Calculated properties

We ran rev-vdW-DF2 on CH3CCC(CH3)O adsorbed on Co/Si-terminated CoSi2(110) and found that its zero-point energy change on adsorption is 0.06 eV, its net Bader charge on the adsorbate is -1.62 e, its work function change on adsorption (one adsorbate per 1.21 nm²) is -0.58 eV and its highest harmonic wavenumber of the adsorbate is 3040 cm-1.
When CH4 on Si-terminated C54-TiSi2(111) is calculated with rev-vdW-DF2, the zero-point energy change on adsorption is 0.02 eV, the net Bader charge on the adsorbate is -0.02 e, the work function change on adsorption (one adsorbate per 1.36 nm²) is -0.02 eV and the highest harmonic wavenumber of the adsorbate is 3057 cm-1.
When Al(CH3CH(CH2)CH3)3 adsorbed on Al-terminated γ-TiAl(110) is calculated with rev-vdW-DF2 (remark: some starts fell apart, so it may be short-lived), the zero-point energy change on adsorption is 0.03 eV, the net Bader charge on the adsorbate is -0.69 e, the work function change on adsorption (one adsorbate per 1.83 nm²) is -0.27 eV and the highest harmonic wavenumber of the adsorbate is 3001 cm-1.
When cyclo[C(CHCH3)CHCHCHCH](ads) on NiSi(111), Ni/Si-terminated is calculated with rev-vdW-DF2, the zero-point energy change on adsorption is 0.04 eV, the net Bader charge on the adsorbate is -1.10 e, the work function change on adsorption (one adsorbate per 1.16 nm²) is -0.60 eV and the highest harmonic wavenumber of the adsorbate is 3135 cm-1.
When Ni(Me-amd)2 adsorbed on Ni-terminated δ-Ni2Si(100) (axes b < a < c) (Me-amd: N,N'-dimethylacetamidinate) is calculated with rev-vdW-DF2, the zero-point energy change on adsorption is 0.08 eV, the net Bader charge on the adsorbate is -0.57 e, the work function change on adsorption (one adsorbate per 1.57 nm²) is -1.47 eV and the highest harmonic wavenumber of the adsorbate is 3075 cm-1.
When Ru(0001) with adsorbed CH2CHCHO is calculated with rev-vdW-DF2, the zero-point energy change on adsorption is -0.02 eV, the net Bader charge on the adsorbate is -0.62 e, the work function change on adsorption (one adsorbate per 1.02 nm²) is -0.52 eV and the highest harmonic wavenumber of the adsorbate is 3064 cm-1.
We ran rev-vdW-DF2 on Mo(321) with adsorbed SiH2Br2 (remark: some starts fell apart, so it may be short-lived) and found that its zero-point energy change on adsorption is -0.03 eV, its net Bader charge on the adsorbate is -0.13 e, its work function change on adsorption (one adsorbate per 1.11 nm²) is -0.64 eV and its highest harmonic wavenumber of the adsorbate is 2143 cm-1.
We ran rev-vdW-DF2 on C2H4 adsorbed on Al/Rh-terminated RhAl(110) and found that its zero-point energy change on adsorption is 0.06 eV, its net Bader charge on the adsorbate is -0.17 e, its work function change on adsorption (one adsorbate per 1.01 nm²) is -0.44 eV and its highest harmonic wavenumber of the adsorbate is 3090 cm-1.
When N(CH3)3(ads) on Al3Ti(110) with Al termination is calculated with rev-vdW-DF2, the zero-point energy change on adsorption is 0.07 eV, the net Bader charge on the adsorbate is -0.11 e, the work function change on adsorption (one adsorbate per 1.4 nm²) is -0.81 eV and the highest harmonic wavenumber of the adsorbate is 3025 cm-1.
We ran rev-vdW-DF2 on the 1,3-cyclohexadiene/W(110) adsorption system (chd: 1,3-cyclohexadiene) and found that its zero-point energy change on adsorption is -0.08 eV, its net Bader charge on the adsorbate is -1.04 e, its work function change on adsorption (one adsorbate per 1.14 nm²) is -0.84 eV and its highest harmonic wavenumber of the adsorbate is 3055 cm-1.
We ran rev-vdW-DF2 on surface-bound MoOI2 on (10-11)-oriented hexagonal MoSi2 with silicon termination and found that its zero-point energy change on adsorption is 0.04 eV, its net Bader charge on the adsorbate is -1.27 e, its work function change on adsorption (one adsorbate per 1.07 nm²) is 0.18 eV and its highest harmonic wavenumber of the adsorbate is 610 cm-1.
We ran rev-vdW-DF2 on SiH3N(CH3)2/RuSi(110) (CsCl-type, Ru/Si-terminated) and found that its zero-point energy change on adsorption is 0.01 eV, its net Bader charge on the adsorbate is -0.01 e, its work function change on adsorption (one adsorbate per 0.97 nm²) is -1.21 eV and its highest harmonic wavenumber of the adsorbate is 3038 cm-1.
When AlH2F(ads) on Al3Ta(110) with Al termination is calculated with rev-vdW-DF2, the zero-point energy change on adsorption is 0.05 eV, the net Bader charge on the adsorbate is -0.81 e, the work function change on adsorption (one adsorbate per 1.4 nm²) is 0.31 eV and the highest harmonic wavenumber of the adsorbate is 1836 cm-1.
We ran rev-vdW-DF2 on Al(CH3)3 adsorbed on the Al/Sc termination of Al3Sc(111) and found that its zero-point energy change on adsorption is 0.02 eV, its net Bader charge on the adsorbate is -0.31 e, its work function change on adsorption (one adsorbate per 1.16 nm²) is 0.07 eV and its highest harmonic wavenumber of the adsorbate is 3001 cm-1.
We ran rev-vdW-DF2 on adsorbed AlCl on Al-terminated θ-CuAl2(001) and found that its zero-point energy change on adsorption is 0.03 eV, its net Bader charge on the adsorbate is -0.38 e, its work function change on adsorption (one adsorbate per 1.46 nm²) is 0.21 eV and its highest harmonic wavenumber of the adsorbate is 289 cm-1.
We ran rev-vdW-DF2 on Ir(111) with adsorbed CH3C(CH2)CH3 and found that its zero-point energy change on adsorption is 0.02 eV, its net Bader charge on the adsorbate is -0.09 e, its work function change on adsorption (one adsorbate per 1.03 nm²) is -0.65 eV and its highest harmonic wavenumber of the adsorbate is 3003 cm-1.
When Rh(111) with adsorbed HCHO is calculated with rev-vdW-DF2, the zero-point energy change on adsorption is 0.08 eV, the net Bader charge on the adsorbate is -0.42 e, the work function change on adsorption (one adsorbate per 1.01 nm²) is -0.21 eV and the highest harmonic wavenumber of the adsorbate is 2984 cm-1.
We ran rev-vdW-DF2 on Al(C2H5)2(acac) adsorbed on Al/Co-terminated CoAl(110) (acac: acetylacetonate) (remark: the program warned about an electronic state) and found that its zero-point energy change on adsorption is -0.06 eV, its net Bader charge on the adsorbate is -1.43 e, its work function change on adsorption (one adsorbate per 1.6 nm²) is -0.51 eV and its highest harmonic wavenumber of the adsorbate is 3024 cm-1.
We ran rev-vdW-DF2 on HF adsorbed on Si-terminated Mo3Si(110) and found that its zero-point energy change on adsorption is 0.03 eV, its net Bader charge on the adsorbate is -0.08 e, its work function change on adsorption (one adsorbate per 1.35 nm²) is 0.18 eV and its highest harmonic wavenumber of the adsorbate is 3483 cm-1.
We ran rev-vdW-DF2 on CH3CH(CH3)NCCHNC(CH3)CH3 adsorbed on the Co/Si termination of CoSi(100) and found that its zero-point energy change on adsorption is 0.05 eV, its net Bader charge on the adsorbate is -1.57 e, its work function change on adsorption (one adsorbate per 1.56 nm²) is -0.80 eV and its highest harmonic wavenumber of the adsorbate is 3086 cm-1.